Simulation summary

Within DFT (LDA), an Al-on-Co substitution (6-fold site) in Co3S4 (#141) (1/12 substitution) (remark: doubtful) is found to have a near-Fermi-level density of states (DOS, window half-width ≈ 0.4 eV) of 0.702 states/eV per atom.
Within LAK, La3In8Pb (Pmmm) (remark: doubtful) is found to have a near-Fermi-level density of states (DOS, window half-width ≈ 0.4 eV) of 0.380 states/eV per atom.
Within MS2, an As-on-Se substitution (next to 3 Mo) in NbMoS2Se2 (#156) (1/8 substitution) (remark: doubtful) is found to have a near-Fermi-level density of states (DOS, window half-width ≈ 0.4 eV) of 0.500 states/eV per atom.
Ta4NbWC2N4 (#44) was studied in DFT (r2SCAN), where its near-Fermi-level density of states (DOS, window half-width ≈ 0.4 eV) equals 0.142 states/eV per atom.
Within DFT (LDA), a neutral Nb-on-Se antisite (site 2 of 4) in NbW3Se8 (Pmm2) (24-atom cell) is found to have a near-Fermi-level density of states (DOS, window half-width ≈ 0.4 eV) of 0.204 states/eV per atom.
Within DFT (LDA), TaWSe2Te2 (P3m1) (remark: doubtful: the average over energy may be far from the value at the Fermi level itself, and can even change the other way) is found to have a near-Fermi-level density of states (DOS, window half-width ≈ 0.4 eV) of 0.420 states/eV per atom.
SrPtSi (#198) was studied in DFT-PBE, where its near-Fermi-level density of states (DOS, window half-width ≈ 0.4 eV) equals 0.261 states/eV per atom.
Within DFT-PBEsol, CrB-type CaSi is found to have a near-Fermi-level density of states (DOS, window half-width ≈ 0.4 eV) of 0.426 states/eV per atom.
The neutral W vacancy (site 1 of 2) in TaNbW2C4 (#156) (32-atom supercell) was studied in DFT-PBE, where its near-Fermi-level density of states (DOS, window half-width ≈ 0.4 eV) equals 0.229 states/eV per atom.
ZrTi4N5 (#12) was studied in revTPSS, where its near-Fermi-level density of states (DOS, window half-width ≈ 0.4 eV) equals 0.409 states/eV per atom.
A neutral Nb-on-Zr antisite (site 2 of 2) in Zr3NbC4 (R-3m) (32-atom cell) was studied in DFT-PBE, where its near-Fermi-level density of states (DOS, window half-width ≈ 0.4 eV) equals 0.257 states/eV per atom.
Hf2Zr2NbN5 (#160) was studied in r²SCAN+SOC, where its near-Fermi-level density of states (DOS, window half-width ≈ 0.4 eV) equals 0.323 states/eV per atom.
A Ga-on-Au substitution in Zr2Au (#139) (1/9 substitution) was studied in DFT-PBE, where its near-Fermi-level density of states (DOS, window half-width ≈ 0.4 eV) equals 0.744 states/eV per atom.
A neutral Zr vacancy in Zr3O (R-3c) (32-atom cell) was studied in DFT-PBE, where its near-Fermi-level density of states (DOS, window half-width ≈ 0.4 eV) equals 0.721 states/eV per atom.
An In-on-Al substitution (site 2 of 3) in WAl5 (#182) (1/30 substitution) was studied in DFT-PBE, where its near-Fermi-level density of states (DOS, window half-width ≈ 0.4 eV) equals 0.188 states/eV per atom.
Within DFT-PBE, a Cu-on-Pt substitution in FePtNi (#156) (25% Cu-doped) is found to have a near-Fermi-level density of states (DOS, window half-width ≈ 0.4 eV) of 0.902 states/eV per atom, a spin polarization near E_F of -52.71 %, a net magnetic moment of the simulation cell (spin only) of 14.34 μB and a max. atomic spin moment m_s of 2.820 μB.